Computed values

[r2SCAN] an O vacancy with 2 Y in place of 2 Hf beside it near the interface of monoclinic HfO2(001) on amorphous SiO2, 0.2 Å into the monoclinic HfO2 from interface 1 (remark: one site in one model; shallow levels aren't counted; the defect moves or rebonds away from this site): stable charge q for EF at the VBM of monoclinic HfO2 = 0.00 e, thermodynamically stable charge q with EF at EC of monoclinic HfO2 = -2 e
[PBEsol] a-Ru50Mo50, melt-and-quench method (remark: a learned potential made the glass): closest Mo···Mo contact = 2.39 Å, separation of the closest Mo–Ru pair = 2.37 Å, closest Ru···Ru contact = 2.44 Å
[r2SCAN+rVV10//rev-vdW-DF2] the reaction SiCl4* → SiCl3* + Cl* on Si-terminated MnP-type RhSi(011) (axes b < a < c) precovered with 10.1 F per nm², 1.58 nm² cell (remark: the same calculation in rev-vdW-DF2 missed its lab check on clean surfaces' barriers; the layer has a lower arrangement that the search missed; the saddle has no imaginary mode on a rigid slab; the surface itself rearranges; counts from the reactant's rearranged layer; the top may be too high, as its layer is in a higher form than the reactant's; may include a further rebuilding of the surface; the saddle is mainly another motion than the bond's breaking): ETS relative to the gas-phase reactant = 1.71 eV, change in transition-state energy from the clean surface, with both energies relative to the gas = 1.19 eV
[HISS] interstitial O near the interface of amorphous Al2O3 on β-Ga2O3(-201), 0.7 Å into the β-Ga2O3 from interface 1, bonded to 1 Al + 1 Ga + 1 O at charge +1, bonded to 3 Al at charge -2 (remark: one site in one model; a metastable level in HSE06; the defect moves or rebonds away from this site; its depth differs with its charge; the same calculation in HSE06 missed its lab check): Fermi-level position of the 0/-1 charge-state crossover above the β-Ga2O3 VBM = 4.14 eV, Fermi-level position of the -1/-2 charge-state crossover above the β-Ga2O3 VBM = 3.48 eV
[r2SCAN+rVV10] Hf0.5Zr0.5O2 in the tetragonal P42/nmc structure with Ca replacing 6.25% of the cations, charge-balanced by vacancies on 3.12% of the O sites, epitaxially strained to the (001) plane of the polar phase at 0% biaxial strain, in its own lowest-energy orientation, single Hf15Zr15Ca2O62 SQS (remark: this method missed its lab check; the tetragonal cell is distorted, and is tetragonal only on average): energy relative to the polar o-phase (Pca2_1) film = -5.1 meV per formula unit
[r2SCAN with half a core hole] amorphous indium gallium zinc oxide with an atomic ratio of In:Ga:Zn = 1:3:2, O atom (neighbours Zn at 1.91 Å (which has 4 O), Zn at 1.93 Å (4 O), Zn at 2.01 Å (4 O), Ga at 2.23 Å (5 O)), undefected host, quenched structure no. 5, broadening width 1 eV, energies corrected to reproduce the experimental peak in ZnO (remark: such values missed their lab check; a learned potential made the glass): photon energy at which the O K-edge absorption cross section first reaches 0.25 Mb = 531.77 eV, intensity-weighted mean energy of the O K-edge absorption (528–548 eV) = 539.05 eV, oxygen K-edge absorption peak energy (1st of 2 peaks) = 534.6 eV, O K-edge absorption peak energy (2nd of 2 peaks) = 540.1 eV
[rev-vdW-DF2//r2SCAN+rVV10] hydroxylated α-cristobalite SiO2(101) with 4.9 single silanols per nm², reaction O-ZnMe* + H → O-Zn* + CH4 (ligand's removal by a hydrogen atom; following O-H* + ZnMe2 → O-ZnMe* + CH4; the grafted Zn is bonded to one O of the surface), surface cell area 1.63 nm² (remark: not checked against measurements): activation energy from the adsorbed state = 0.27 eV, apparent activation energy (TS relative to the separated reactants) = 0.24 eV, reverse activation energy from the adsorbed products = 1.94 eV, overall kinetic barrier for reaction and desorption (largest cumulative climb between any state and a later one) = 0.27 eV
[PBEsol ΔSCF on r2SCAN+rVV10 geometries] hydroxylated wurtzite ZnO(0001), with 5.6 bridging OH per nm², O atom (bonded to C, and to Zn of the surface; O-C 1.17 Å, O-surface Zn 2.27 Å) of intact adsorbed Mo(CO)6, coverage 0.92 per nm² (remark: its lab check passed, but had no case like this; the slab has an unscreened polarization field; the slab's own field lowers the top's lines by roughly 0.2 eV against the substrate's; a bond of the surface opens): O 1s binding energy (referenced to the vacuum level of the adsorbate-free surface, calibrated to one measured line) = 536.14 eV, O 1s binding energy shift relative to the substrate peak = 2.62 eV
[HSE06] gallium mononitride (GaN), (Mg_Ga + Zn_Ga) complex, ground-state structure at each charge state q (remark: not checked against measurements): P_min (q = -1, EF at VBM), lowest principal value of the elastic dipole tensor Pij (P > 0 for expansion) = 1.7 eV, elastic dipole tensor, middle principal component, q = -1, EF at VBM, positive if the defect expands the lattice = 8.0 eV, highest principal component of the elastic dipole tensor, P_max (charge state -1, Fermi level at the valence band maximum, positive for expansion of the host) = 9.6 eV
[rev-vdW-DF2] pristine Ir(111) slab, band of the bend of CH bonded to two C and Ru (mixed with the C-C stretch of CH bonded to two C and Ru; the 3rd highest in wavenumber of 6 such; 2 modes per cell) at the reacting site after the step RuCp2 → Ru(C5H5)* + C5H5*, 1.0 nm² supercell (remark: such values missed their lab check in r2SCAN+rVV10; the product may have lower forms): intensity-weighted harmonic frequency ΣI_iω_i/ΣI_i = 1045 cm^-1
[PBEsol ΔSCF on r2SCAN geometries] zircon-type ZrSiO4, (La_Zr + v_O) complex, charge +1, atom: Si with 4 O at 1.60 to 1.75 Å, 2.5 Å from the defect (remark: such values missed their lab check; the frozen core may make Si's shifts 10 to 20% too large): Si 2p core-electron binding energy shift (ΔCEBE) relative to the pristine lattice = 0.66 eV
[LAK on r2SCAN geometries] amorphous gallium zinc oxide with an atomic Ga:Zn ratio of 2:1, O atom (bonded to 1 Ga and 2 Zn; 3.91 Å from the defect) at interstitial H (charge +1; as a hydroxyl; nearest metals Ga at 2.3 Å, Ga at 2.6 Å, Ga at 2.7 Å, Ga at 3.1 Å and Ga at 3.3 Å) (remark: such values missed their lab check; a learned potential made the glass; includes a lasting rearrangement of the glass): ¹⁷O QCC (C_Q) = 3.59 MHz
[HSE06] β-Ga2O3 in C2/m, Li on Ga's site, charge +1, spin 3/2, on the Ga site with 4 O at a mean 1.84 Å, about Cs symmetry, nucleus: Ga with 4 O at 1.82 to 1.89 Å, 3.54 Å from the atom with the most spin, mean of 2 alike (remark: the ground state is unsure; the isotropic part lacks core polarization): gallium-69 hyperfine parameter along the principal axis of weakest coupling = -25.1 MHz, gallium-69 hyperfine parameter along the principal axis of second-strongest coupling = -26.1 MHz, principal value of A(⁶⁹Ga) with the greatest magnitude = -26.6 MHz
[r2SCAN] interstitial hydrogen in amorphous gallium tin oxide (Ga:Sn = 1:1), q = -1, hydroxyl site: O coordinated by Ga (1.97 Å), Ga (1.97 Å), Ga (2.29 Å), next O 2.32 Å away from H (remark: a learned potential made the glass; this method's wavenumbers just missed their lab check): harmonic O-H stretching frequency = 3622 cm^-1, length of the O–H bond = 0.974 Å, net Bader charge of H = 0.60 e
[r2SCAN+rVV10] NF3 on clean Al(111), not dissociated, surface concentration 0.91E14 cm-2 (remark: at best metastable, as a reacted form is lower in r2SCAN+rVV10): deformation energy of the surface = 0.00 eV, distortion energy of the adsorbate, E_dist,ads = 0.00 eV, interaction energy of the deformed adsorbate and surface = -0.15 eV, dispersion component of the adsorption energy from the nonlocal correlation functional = -0.11 eV, change in zero-point vibrational energy on adsorption = 0.00 eV, largest harmonic wavenumber of the adsorbed species = 1035 cm^-1
[r2SCAN-D4/SMD//B3LYP-D4] rupture of the Si–O linkage of Si(CH2CH2CF3)(CH3)2–OSiH3 by aqueous F⁻, as a cluster model of a silylated oxide or low-k film, 3 additional explicit H₂O, etchant at 1 mol L⁻¹, associative reaction path (remark: this method missed its lab check; the change with temperature is unreliable): decadic logarithm of the Eyring–Polanyi rate per bond in s⁻¹ at 80 °C with etchant at 1 mol dm⁻³ = -1.8
[HSE06] corundum (aluminum(III) oxide), (La_Al + O_i) complex, charge -1, spin 1/2, about C1 symmetry, nucleus: O with 3 Al at 1.79 to 1.86 Å and 1 La at 2.55 Å, 2.13 Å from the atom with the most spin (remark: this charge is never the stable one): principal component of A(¹⁷O) with the smallest absolute value = -14.9 MHz, intermediate-magnitude principal value of the ¹⁷O hyperfine tensor = -15.0 MHz, ¹⁷O HFC principal value Aii (greatest in magnitude) = -43.1 MHz, core contribution to the ¹⁷O Fermi contact term = 7.33 MHz
[PBEsol on HSE06 geometries] m-zirconium(IV) oxide, (Ti_Zr + F_i) complex, charge -2, spin 1/2, about C1 symmetry, nucleus: Ti with 7 O at 1.97 to 2.44 Å, part of the defect and with the most spin (remark: not checked against measurements): nuclear quadrupole coupling constant CQ of ⁴⁷Ti = 26.6 MHz
[HSE06-D3(BJ)//r2SCAN+rVV10] β-Si3N4(0001) at 6.0 Si-H/nm² plus 6.0 NH/nm², etch step (*N)2(*NH)SiH + HF(g) + HF(g) → (*N)2SiHF···*NH2 + HF(g) (HF adding across the Si-N back bond (to *NH), with a second HF as the proton's relay), 1.50 nm² supercell (remark: not checked against measurements): simultaneous adsorption energy of both reactant molecules (below zero when bound) = -0.95 eV, energy of reaction for infinitely separated reactants and products = 0.08 eV, energy of reaction from infinitely separated reactants to surface-bound products prior to desorption = -0.41 eV, desorption energy of the gas-phase product = 0.50 eV
[rev-vdW-DF2] SiHCl3* → SiHCl2* + Cl* on Si-terminated IrSi(011) (b < a < c) with 19.1 Ir nm⁻² preadsorbed, 1.57 nm² surface supercell (remark: this method missed its lab check on clean surfaces' barriers; the surface itself rearranges; the saddle is mainly another motion than the bond's breaking): ETS relative to the gas-phase reactant = -0.50 eV
[PBEsol on r2SCAN geometries] Ru interstitial in a-Sc2O3, Fermi energy at midgap (remark: not checked against measurements; a learned potential made the glass): ground-state charge state = 2 e
[r2SCAN with HSE06 band edges] silicon carbodiimide nitride (Si2CN4) in Aea2, No. 41, Ni_i center, best-case growth conditions for incorporation, μ_Ni = 0 eV with the elemental standard state as zero (remark: a lower state may be missing; not checked against measurements): defect formation energy ΔHD,q (q = +1, EF = EV) = -0.45 eV, defect formation energy ΔHD,q (q = 0, EF = EV) = 2.37 eV, defect formation energy ΔHD,q (q = -1, EF = EV) = 6.31 eV, defect formation energy ΔHD,q (q = -2, EF = EV) = 10.38 eV, defect formation energy with EF halfway between the VBM and CBM = 2.37 eV
[HISS] interfacial N dangling bond backed by three Ga, with Cl added, in Si3N4 on the polar faces of Al0.25Ga0.75N, distance from interface 2 1.0 Å, within Al0.25Ga0.75N, (000-1) N-face in contact with Si3N4 (remark: one site in one model; a metastable level in HSE06; a lower structure may be missing; the passivant doesn't stay bonded at the defect; the defect moves or rebonds away from this site; the same calculation in HSE06 missed its lab check): trap energy ET − EV for the -1/-2 transition, with respect to the Al0.25Ga0.75N valence band = 2.12 eV
[PBEsol+SOC + Landauer transport] Mg at the Σ9 (114)[1-10] symmetric tilt grain boundary in bcc W, sitting substitutionally on W positions, solute excess counted as 2.35 solute atoms per nm² (remark: the same calculation in r2SCAN missed its lab check on pure metals' clean boundaries; the functionals differ widely on the added resistance; may not be converged): increase in resistance-area product over the clean boundary = 0.060 fΩ m², resistance-area product = 1.66 fΩ m², mean electron reflection probability = 57.3 %, Landauer–Büttiker conductance per unit area = 0.3449 ×10¹⁵ S/m²
[optB88-vdW//rev-vdW-DF2] Co(EtCp)2 adsorbed on Si-terminated CoSi2(111) precovered with 2.0 (EtCp) per nm², 1.49 nm² surface supercell (remark: the same calculation in rev-vdW-DF2 missed its lab check on clean surfaces; includes a transfer of charge that depends on the cell, and is probably overstated; the search may have missed a lower arrangement of the layer): change in adsorption energy relative to the clean surface (positive = weaker binding) = 0.70 eV
[LDA on r2SCAN+rVV10 geometries] shorted FeCAP made of (001)-oriented Pca21 HfO2 and W(110) electrodes, 8 cation planes thick, bcc W strained to fit the film, abrupt single-domain model, polarization counted from cubic fluorite, with 1/2 H added for each outermost cation at its top interface, polarized toward the top interface (remark: not checked against measurements; includes any change in the interface's reconstruction): energy of H addition to the stoichiometric interface, relative to H2 at 0 K, uncorrected = -0.85 eV per H added
[G0W0@ωB97X-D3(BJ)//ωB97X-D3(BJ)] gaseous ZnCl(Me-amd), name: chloro(N,N'-dimethylacetamidinato)zinc (remark: not checked against measurements): IE of occupied level 20, numbered from the top with degenerate levels merged = 21.5 eV, IE of occupied level 21, numbered from the top with degenerate levels merged = 23.3 eV, IE of occupied level 22, numbered from the top with degenerate levels merged = 23.6 eV, IE of occupied level 23, numbered from the top with degenerate levels merged = 24.1 eV, IE of occupied level 24, numbered from the top with degenerate levels merged = 26.8 eV, IE of occupied level 25, numbered from the top with degenerate levels merged = 29.5 eV
[PBE0-D3(BJ)/SMD//B3LYP-D4 with no outer waters] aqueous conversion of [CuF4(H2O)2]⁻ (octahedral, triplet) to [CuF4(H2O)]⁻ (square pyramidal, singlet), water gained or lost referenced to the liquid (remark: not checked against measurements): standard Gibbs energy difference (products − reactants) at 25 °C = -4.8 kJ mol⁻¹
[r2SCAN+rVV10] zinc blende AlN with Mg on 25% of the cation sites and Ge on 25% of the cation sites, stress-free, one quasi-random Al24Mg12Ge12N48 cell: effective coordination of Al atoms = 3.9, mean interatomic distance from Al to its bonded neighbors = 1.890 Å, effective coordination of Ge atoms = 3.9, mean interatomic distance from Ge to its bonded neighbors = 1.876 Å, effective coordination of Mg atoms = 3.9, mean interatomic distance from Mg to its bonded neighbors = 2.035 Å
[RPBE on r2SCAN geometries] niobium(III) nitride (NbN) in P-6m2, No. 187, vacancy-assisted Bi migration, substitutional on the N site, paired with V_N (remark: not checked against measurements; an upper bound; activation energies built on it missed their lab check): activation energy for migration within the (001) plane = 3.73 eV, upper bound on the migration barrier for three-dimensional diffusion = 4.30 eV, highest saddle-point energy for solute jumps, relative to the most stable solute–vacancy pair = 2.94 eV
[ωB97M-V//ωB97X-D3(BJ)] gas-phase dissociative ionization e⁻ + Ni(OH)(dmamp) → Ni(OH)⁺ + dmamp + 2 e⁻, dmamp: 1-dimethylamino-2-methyl-2-propoxo (remark: not checked against measurements): thermochemical threshold at 0 K = 12.80 eV
[RPBE ΔSCF on r2SCAN+rVV10 geometries] clean, distorted cubic TaN(100) surface, surface N atom (bonded to 4 Ta, and to Si of the adsorbate; 0.2 Å above the adsorbate-free surface's top heavy atom) beside intact adsorbed SiH(NMe2)3, adsorbate coverage of 0.65 per nm² (remark: its lab check passed, but had no case like this; the thin slab distorts; the surface is metastable, as it has a lower form; the slab is probably too thin, so it may be 0.4 eV off): N 1s binding energy (referenced to the Fermi level, calibrated to one measured line) = 398.10 eV, N 1s binding energy shift relative to the substrate peak = -0.35 eV